## Co3GeAl2 in P4/mmm, #123
PET-OMat-S (machine-learned potential) results
remark: without LO-TO splitting
highest zone-center phonon frequency: 361 cm⁻¹

## MgZn2S2Te in Imm2, #44
PBEsol results
remark: without LO-TO splitting
highest zone-center phonon frequency: 342 cm⁻¹